Crystal	Space group	System	Theory	Remark	α at 589 nm with spin–orbit interaction [per μm]
triclinic BiMg3Al5Te9	P1	gap: HSE06, wavelength: 589, thickness: 500	r2SCAN with spin-orbit coupling, by independent particles and with the shift to HSE06's gap	rough	0.95